First-principles data

SmSCl (Pmmn) by r2SCAN+rVV10 -> volumetric mass density 4.38 g/cc, energy above the convex hull of competing phases 60 meV atom⁻¹
CsHgBi (P-6m2) by r2SCAN+rVV10 -> volumetric mass density 7.16 g/cc, energy above the convex hull of competing phases -29 meV atom⁻¹, cohesion energy 1.76 eV per atom, DOS at the Fermi level 0.07 per eV per atom
ordered Mg1.5Cd1.5Ag6Al (R32, No. 155) by DFT (PBEsol) -> volumetric mass density 8.32 g/cc, DOS at the Fermi level 0.24 per eV per atom
Y2Ti3O9 (Cc, No. 9) by DFT (r2SCAN) -> volumetric mass density 4.60 g/cc, energy above the convex hull of competing phases 27 meV atom⁻¹, cohesion energy 6.98 eV per atom
Rb2RhH7 (Fmm2, No. 42) by DFT (r2SCAN) -> volumetric mass density 2.83 g/cc, energy above the convex hull of competing phases 5 meV atom⁻¹, cohesion energy 2.63 eV per atom
WGaGe2 (P42/mnm, No. 136) by DFT (r2SCAN) -> volumetric mass density 8.73 g/cc, cohesion energy 4.51 eV per atom, DOS at the Fermi level 0.111 per eV per atom
metaarsenious acid (HAsO2) (Pc, No. 7) by DFT (r2SCAN) -> volumetric mass density 3.33 g/cc, energy above the convex hull of competing phases 28 meV atom⁻¹, cohesion energy 3.88 eV per atom
NaCa2ReO6 (R-3, No. 148) by DFT (r2SCAN) -> volumetric mass density 5.02 g/cc, energy above the convex hull of competing phases 44 meV atom⁻¹, cohesion energy 5.46 eV per atom
Ba2OBr2 (P-3m1, No. 164) by optB86b-vdW -> volumetric mass density 4.79 g/cc, energy above the convex hull of competing phases 298 meV atom⁻¹
lithium tellurate (Li2TeO4) (P4122, No. 91) by DFT (r2SCAN) -> volumetric mass density 4.51 g/cc, energy above the convex hull of competing phases -51 meV atom⁻¹, cohesion energy 4.08 eV per atom [lab value: density = 4.48 g/cm³ (tetragonal, distorted inverse spinel, measured density)]
BaCu6P2 (P4/mmm, No. 123) by DFT (r2SCAN) -> volumetric mass density 6.68 g/cc, energy above the convex hull of competing phases 2 meV atom⁻¹, cohesion energy 3.95 eV per atom, DOS at the Fermi level 0.28 per eV per atom
Y3Os (Pnma) by DFT (r2SCAN) -> volumetric mass density 7.06 g/cc, energy above the convex hull of competing phases -20 meV atom⁻¹, cohesion energy 5.36 eV per atom, DOS at the Fermi level 0.69 per eV per atom
Sr2Y2Cu5Si (R3m) by DFT (r2SCAN) -> volumetric mass density 5.01 g/cc, energy above the convex hull of competing phases 20 meV atom⁻¹, cohesion energy 3.90 eV per atom, DOS at the Fermi level 0.67 per eV per atom
YAu5 (F-43m, No. 216), non-spin-polarized by DFT (r2SCAN) -> volumetric mass density 15.28 g/cc, cohesion energy 4.01 eV per atom, DOS at the Fermi level 0.495 per eV per atom
Cs2AgPdI5 (Amm2, No. 38) by r2SCAN+rVV10 -> volumetric mass density 5.05 g/cc, cohesion energy 2.76 eV per atom
ordered Mg0.5Zn0.5Te (F-43m, No. 216) by DFT (r2SCAN) -> volumetric mass density 4.60 g/cc, energy above the convex hull of competing phases 23 meV atom⁻¹, cohesion energy 2.72 eV per atom
MgHfRh2 (Fm-3m, No. 225) by DFT (r2SCAN) -> volumetric mass density 10.71 g/cc, energy above the convex hull of competing phases -57 meV atom⁻¹, cohesion energy 5.64 eV per atom, DOS at the Fermi level 0.20 per eV per atom
RbNa3(SO4)2 (P-3m1) by r2SCAN+rVV10 -> volumetric mass density 3.11 g/cc, energy above the convex hull of competing phases 26 meV atom⁻¹, cohesion energy 4.37 eV per atom
fergusonite samarium orthoniobate by DFT (r2SCAN) -> volumetric mass density 6.57 g/cc, energy above the convex hull of competing phases -126 meV atom⁻¹
Tl2Cu2Se3 (I4/mmm, No. 139) by DFT (r2SCAN) -> volumetric mass density 7.79 g/cc, energy above the convex hull of competing phases 47 meV atom⁻¹, cohesion energy 3.08 eV per atom, DOS at the Fermi level 0.65 per eV per atom
BaYInTe3 (Imm2, No. 44) by DFT (PBE) -> volumetric mass density 5.35 g/cc, energy above the convex hull of competing phases 59 meV atom⁻¹, cohesion energy 3.83 eV per atom
LiLaBe4C4 (P4/mmm, No. 123) by DFT (r2SCAN) -> volumetric mass density 4.23 g/cc, energy above the convex hull of competing phases 163 meV atom⁻¹, cohesion energy 5.22 eV per atom, DOS at the Fermi level 0.26 per eV per atom
Ti3Cr3BP2 (P-62m) by DFT (r2SCAN) -> volumetric mass density 5.60 g/cc, energy above the convex hull of competing phases 28 meV atom⁻¹, cohesion energy 4.99 eV per atom, DOS at the Fermi level 0.64 per eV per atom
BaBe2Sb2 (P-3m1, No. 164) by r2SCAN+rVV10 -> volumetric mass density 5.26 g/cc, energy above the convex hull of competing phases 136 meV atom⁻¹, cohesion energy 3.52 eV per atom
Zr2RhIrBi2 (P-4m2, No. 115) by r2SCAN+rVV10 -> volumetric mass density 11.33 g/cc, energy above the convex hull of competing phases 0 meV atom⁻¹, cohesion energy 5.89 eV per atom
LuHgSI (Pmmn) by r2SCAN+D4 -> volumetric mass density 6.56 g/cc, energy above the convex hull of competing phases 50 meV atom⁻¹
Li5Pt6P6 (Im-3m, No. 229) by DFT (PBEsol) -> volumetric mass density 9.07 g/cc, DOS at the Fermi level 0.12 per eV per atom
CuBeP (P4/nmm) by DFT (r2SCAN) -> volumetric mass density 4.68 g/cc, energy above the convex hull of competing phases 181 meV atom⁻¹, cohesion energy 3.75 eV per atom, DOS at the Fermi level 0.11 per eV per atom
LaNiCd2 (Cmcm, No. 63) by DFT (r2SCAN) -> volumetric mass density 8.11 g/cc, energy above the convex hull of competing phases -11 meV atom⁻¹, cohesion energy 3.04 eV per atom, DOS at the Fermi level 0.47 per eV per atom
hydrogen chloride (HCl) (Cmc21, No. 36) by r2SCAN+rVV10 -> volumetric mass density 1.68 g/cc, energy above the convex hull of competing phases -356 meV atom⁻¹, cohesion energy 2.46 eV per atom [lab value: density = 1.507 g/cm³ (rhombic, 81 K)]
NaCa4LaN2 (R-3m, No. 166) by r2SCAN+rVV10 -> volumetric mass density 2.54 g/cc, energy above the convex hull of competing phases 60 meV atom⁻¹, cohesion energy 3.66 eV per atom, DOS at the Fermi level 0.38 per eV per atom
K2TiOS2 (C2/c, No. 15) by r2SCAN+rVV10 -> volumetric mass density 2.58 g/cc, energy above the convex hull of competing phases 39 meV atom⁻¹, cohesion energy 4.62 eV per atom